Calculated properties

Task: estimate the r2SCAN+D3(BJ) result for N2SiZn in P-6m2, No. 187 (at 6 GPa).
Answer: density of states within about 0.2 eV of the Fermi level 0.242 states/eV per atom and mean Fermi velocity 5.399 10⁵ m/s